At the HSE level, C on Si's site near the interface of nitrided SiO2 on 4H-SiC(11-20) (2.3 Å into the 4H-SiC from interface 2, at a site bonded to 3 C + 1 N) (remark: one site in one model; this method missed its lab check) shows an isotropic C-13 hyperfine coupling of the atom with the most spin (charge state -1) of 125.9 MHz.
At the HSE06 (partly with r²SCAN force constants) + T-matrix and Boltzmann transport level, the point defect Al_{i} in zinc-blende InP (N_defect = 1e20 cm^-3, charge state +3, free-carrier scattering omitted) (remark: the same calculation in r2SCAN missed its lab check on dopants that give free carriers; the defect's scattering is probably a little low) shows a lattice thermal conductivity at 300 K (with only the defect's force-constant change, as if it had no mass) of 24.9 W/(m K).
According to transition-state theory on rev-vdW-DF2//r²SCAN+rVV10, the reaction SiH3CH3(g) → SiH2CH3* + H* (dissociative adsorption; SiH2CH3 goes to the Ge atom and H to the Si atom) at the two atoms of one dimer (bare Si and bare Ge) on 2×1-reconstructed Si(001), otherwise H-terminated (2.36 nm² supercell) (remark: r2SCAN+rVV10 missed its lab check on barriers) has a log10 of the rate constant of crossing the barrier in s⁻¹ (from the adsorbed state, 800 °C) of 10.0 and a log10 of the rate constant of crossing the barrier in s⁻¹ (from the adsorbed state, 1000 °C) of 10.3.
According to RPBE//rev-vdW-DF2, adsorbed N2H4 on Ru(10-15) (remark: the same calculation in rev-vdW-DF2 missed its lab check) has an adsorption energy (negative if bound) of -1.19 eV and a formation energy (against NH3(g) and H2(g)) of 0.82 eV.
According to rev-vdW-DF2, F in place of one Si atom in the top plane of the Si-terminated PtSi(011) surface (axes b < a < c, F relaxes off the site) (remark: this method missed its lab check on pure metals; metastable, as the impurity lies over 1 eV lower away from the site) has a substitution energy (F taken from gaseous HF minus ½ H2, Si returned to solid Si) of 0.95 eV and a segregation energy (from the like site 5.1 Å deep, negative if this site is favored) of -1.46 eV.
According to r²SCAN, an O atom (bonded to 4 Zn; 2.49 Å from the defect) at an O vacancy (charge +2; the missing O was bonded to 1 In and 3 Zn; nearest metals Zn at 1.7 Å, In at 2.0 Å, Zn at 2.6 Å, Zn at 3.1 Å and Zn at 3.2 Å) in amorphous oxide of In and Zn in the atomic ratio 1:3 (remark: not checked against measurements; a learned potential made the glass; without the cell's charged background, about 0.2 eV higher per unit of positive charge; with the core hole its sign may differ) has an initial-state O 1s binding-energy shift (relative to its element's mean in the defect-free film) of 0.25 eV and an initial-state O 1s binding-energy shift (relative to the same atom without the defect) of 0.22 eV.
According to r²SCAN+rVV10, Sc-substituted wurtzite AlN (50% cation-site substitution) ((0001) layer biaxially strained by -3%, one quasi-random Al24Sc24N48 structure, one polar domain) (remark: not checked against measurements) has an elastic constant C11 of 297 GPa, an elastic constant C12 of 166 GPa, an elastic constant C13 of 142 GPa, an elastic constant C33 of 190 GPa and an elastic constant C44 of 87 GPa.
At the r²SCAN level, an N atom (bonded to 1 Hf at 2.20 Å and 5 Ta at 2.25 to 2.40 Å; in the electrode's outer plane) in a stack of monoclinic HfO2(001) between TaN(001) electrodes (remark: one small model of the interface; the stack has a lower, rebuilt form) shows a Bader charge of N (ground state) of -1.80 e.